First-principles data

Formula & Symmetry & Case & Theory & avg. 1NN radial relaxation around the defect (+ outward, − inward) [Å] & Maximum host-atom displacement Δr_max [Å] \\
\hline
InYBa2Te5 & P2_1 & neutral Ba vacancy defect (VBa) (site 2 of 2), 36-atom supercell & r2SCAN & 0.040 & 0.098 \\